We ran DFT-LDA on LaNdH6 (R-3m, No. 166) (+0.75% isotropic strain within the (0001) plane) and found that its magnetic moment is 0.39 μB per atom.
When TiSnS4 (P-3m1, No. 164) is calculated with GW (G0W0@PBE), the calculated energy gap is 1.12 eV.
We ran DFT (PBEsol) on CdHgTe2 (P-4m2, No. 115) (at a pressure of 1 GPa) and found that its cell volume per atom is 33.6 A^3/atom.
When α-quartz germanium dioxide is calculated with DFT (PBEsol), the calculated Eg^dir is 3.431 eV. Experimentally, it has a band gap of 6.6 eV (hexagonal, quartz type).
When anatase hafnium oxide (at a pressure of 9 GPa) is calculated with GW (G0W0@PBEsol), the calculated Eg^dir is 6.773 eV. As measured, HfO2 (phase not stated) at ambient pressure has a smallest direct gap of 5.9 eV.
When V4GeSi7 (C2, No. 5) is calculated with PET-OMat-S (machine-learned potential), the Voigt–Reuss–Hill shear modulus is 126.5 GPa and the Young's modulus (Voigt–Reuss–Hill average) is 302.9 GPa.
When Mg2SiGeO6 (Cm, No. 8) (+2.25% shear, axes [010] and [100]) is calculated with DFT (PBEsol), the mean NN distance is 1.815 Å, the minimum first-shell distance around Si is 1.634 Å and the distance from silicon to the furthest atom in its first coordination sphere is 1.634 Å.
We ran MACE-MPA-0 (machine-learned potential) on BaSr2Ti3O9 (Cmmm, No. 65) and found that its enthalpy of formation is -3.27 eV atom⁻¹.
We ran DFT (PBE) on Zr2SSe3 (P3m1, No. 156) (remark: doubtful: it includes the strain energy of another functional's geometry) and found that its enthalpy of formation is -1.24 eV atom⁻¹.
When GaScBN3 (P3m1, No. 156) is calculated with DFT (PBEsol), the calculated Eg^dir is 2.723 eV.
We ran r2SCAN meta-GGA on HfNb3O8 (P-42m) and found that its cell volume per atom is 10.8 A^3/atom.
We ran SevenNet-l3i5 (machine-learned potential) on ZrSi5Ge6 (C2) (remark: without LO-TO splitting) and found that its ω_max(Γ) is 361 1/cm.